Computed values

When Mg1 O1 in P4/mmm is calculated with GW (G₀W₀@PBE), the calculated E_g is 3.82 eV. In the lab, Mg1 O1 (Fm-3m) shows a band gap of 7.7 eV (direct, optical).
We ran vdW-DF on Hf1 O8 Ti2 Zr1 in C222 ((100)-plane biaxial strain: -1%) and found that its calculated E_g is 2.09 eV.
We ran DFT-HSE06 on double perovskite Ba2MgWO6 and found that its calculated E_g is 4.14 eV.
We ran DFT-HSE06 on Sn3SiC4 in P-43m (+2.4% biaxial strain in the (001) plane, other dimensions held) and found that its calculated E_g is 2.08 eV.